K2CaZr3O8 [R3m] by r²SCAN → mean Bader charge (K) 0.86 e, mean Bader charge (Ca) 1.55 e, mean Bader charge (Zr) 2.61 e, mean Bader charge (O) -1.39 e
La3RhPt2In3 [P-62m] by r²SCAN → mean Bader charge (La) 1.49 e, mean Bader charge (Rh) -1.21 e, mean Bader charge (Pt) -1.62 e, mean Bader charge (In) -0.01 e
Sc4BiSbN [Cmcm] by r²SCAN → mean Bader charge (Sc) 1.47 e, mean Bader charge (Bi) -1.86 e, mean Bader charge (Sb) -2.00 e, mean Bader charge (N) -2.02 e
GdSn2 [Cmcm] by r²SCAN → mean Bader charge (Gd) 1.39 e, mean Bader charge (Sn) -0.70 e
Hf2IrAl3 [P6_3/mmc] by r²SCAN → mean Bader charge (Hf) 1.22 e, mean Bader charge (Ir) -4.48 e, mean Bader charge (Al) 0.68 e
BiSn5Te4 [I4/mmm] by r2SCAN+rVV10 → mean Bader charge (Bi) -0.26 e, mean Bader charge (Sn) 0.59 e, mean Bader charge (Te) -0.67 e
BaPd6Ag6 [Immm] by r²SCAN → mean Bader charge (Ba) 1.33 e, mean Bader charge (Pd) -0.28 e, mean Bader charge (Ag) 0.06 e
Pt2RhIn [I-4m2] by r²SCAN → mean Bader charge (Pt) -0.45 e, mean Bader charge (Rh) -0.09 e, mean Bader charge (In) 0.99 e
Ca5Pt2Bi [I4/mcm] by r²SCAN → mean Bader charge (Ca) 1.31 e, mean Bader charge (Pt) -2.17 e, mean Bader charge (Bi) -2.24 e
HfMoCr4 [F-43m] by r²SCAN → mean Bader charge (Hf) 1.40 e, mean Bader charge (Mo) -0.16 e, mean Bader charge (Cr) -0.31 e
CuHg2NiF8 [P-1] by r2SCAN+U → mean Bader charge (Cu) 1.42 e, mean Bader charge (Hg) 1.37 e, mean Bader charge (Ni) 1.51 e, mean Bader charge (F) -0.71 e
LaRh2P2 [P4/nmm] by r²SCAN → mean Bader charge (La) 1.59 e, mean Bader charge (Rh) -0.36 e, mean Bader charge (P) -0.44 e
Y6MgSn2S14 [P3] by r²SCAN → mean Bader charge (Y) 2.06 e, mean Bader charge (Mg) 1.69 e, mean Bader charge (Sn) 1.63 e, mean Bader charge (S) -1.24 e
Sc2ZrNi9 [P6_3/mmc] by r²SCAN → mean Bader charge (Sc) 1.53 e, mean Bader charge (Zr) 1.68 e, mean Bader charge (Ni) -0.53 e
La4GeSb [P2_1/m] by r²SCAN → mean Bader charge (La) 0.95 e, mean Bader charge (Ge) -2.01 e, mean Bader charge (Sb) -1.79 e
monoclinic TlGaS2 [C2/c] by r2SCAN+rVV10 → mean Bader charge (Tl) 0.66 e, mean Bader charge (Ga) 1.30 e, mean Bader charge (S) -0.98 e
K2TbDySe4 [P2/m] by r2SCAN+rVV10 → mean Bader charge (K) 0.80 e, mean Bader charge (Tb) 1.89 e, mean Bader charge (Dy) 1.90 e, mean Bader charge (Se) -1.35 e
Rb3Ac3NpSe8 [R-3m] by r2SCAN+rVV10 → mean Bader charge (Rb) 0.81 e, mean Bader charge (Ac) 2.01 e, mean Bader charge (Np) 1.94 e, mean Bader charge (Se) -1.30 e
Y7RhS5 [Cmcm] by r²SCAN → mean Bader charge (Y) 1.62 e, mean Bader charge (Rh) -2.88 e, mean Bader charge (S) -1.69 e
Rb3BiV2O8 [P-3m1] by r²SCAN → mean Bader charge (Rb) 0.87 e, mean Bader charge (Bi) 2.08 e, mean Bader charge (V) 2.22 e, mean Bader charge (O) -1.14 e
LiMn(CO3)(SO4) [P2_1] by r2SCAN+U → mean Bader charge (Li) 0.93 e, mean Bader charge (Mn) 1.87 e, mean Bader charge (C) 2.37 e, mean Bader charge (S) 4.12 e, mean Bader charge (O) -1.33 e
HgCd2SeS2 [Cmc2_1] by r2SCAN+rVV10 → mean Bader charge (Hg) 0.52 e, mean Bader charge (Cd) 0.91 e, mean Bader charge (Se) -0.64 e, mean Bader charge (S) -0.85 e
AgZnF3 [P4/mbm] by r²SCAN → mean Bader charge (Ag) 0.80 e, mean Bader charge (Zn) 1.52 e, mean Bader charge (F) -0.77 e
Ca6Pd3Pt [P2_1/m] by r²SCAN → mean Bader charge (Ca) 1.28 e, mean Bader charge (Pd) -1.89 e, mean Bader charge (Pt) -2.02 e
SmDyNBrCl2 [C2/m] by r2SCAN+rVV10 → mean Bader charge (Sm) 2.00 e, mean Bader charge (Dy) 1.98 e, mean Bader charge (N) -1.77 e, mean Bader charge (Br) -0.72 e, mean Bader charge (Cl) -0.75 e
Ca2CoPt3Ge4 [P-4m2] by r²SCAN → mean Bader charge (Ca) 1.45 e, mean Bader charge (Co) 0.00 e, mean Bader charge (Pt) -1.25 e, mean Bader charge (Ge) 0.21 e
Rb2HgPtBr6 [Fm-3m] by r2SCAN+rVV10 → mean Bader charge (Rb) 0.88 e, mean Bader charge (Hg) 0.40 e, mean Bader charge (Pt) 0.51 e, mean Bader charge (Br) -0.45 e
Ce2Ir3Ge5 [Ibam] by r²SCAN → mean Bader charge (Ce) 1.58 e, mean Bader charge (Ir) -1.14 e, mean Bader charge (Ge) 0.05 e
C2O2Cl4 [P2_1/c] by r2SCAN+rVV10 → mean Bader charge (C) 1.37 e, mean Bader charge (O) -1.14 e, mean Bader charge (Cl) -0.12 e
Ta3Nb2W3 [Immm] by r²SCAN → mean Bader charge (Ta) 0.37 e, mean Bader charge (Nb) 0.45 e, mean Bader charge (W) -0.66 e
Sr3ZnGa [Cmcm] by r2SCAN+rVV10 → mean Bader charge (Sr) 1.11 e, mean Bader charge (Zn) -1.45 e, mean Bader charge (Ga) -1.88 e
La3Co4Ga2 [C2/m] by r²SCAN → mean Bader charge (La) 1.20 e, mean Bader charge (Co) -0.63 e, mean Bader charge (Ga) -0.55 e